{"formula": "Ru at the Rh(111)/α-Al2O3(0001) coincidence interface with Al-terminated α-Al2O3", "case": "lowest-energy site, one solute atom per 0.75 nm², 3:1 surface unit cell match, twist angle 30°, Al2O3 strain -2.2% and -2.2%", "xc": "DFT (r2SCAN)", "remark": "an idealized interface, with no sites tried inside the Al2O3; the host has moments that may be an artifact", "r_min(Ru–Rh) measured from the solute [Å]": 2.63, "net Bader charge of the Ru solute [e]": 0.27, "Hirshfeld magnetic moment of the Ru solute [μB]": 0.03, "atomic volume of the Ru solute (Voronoi) [Å^3]": 13.3}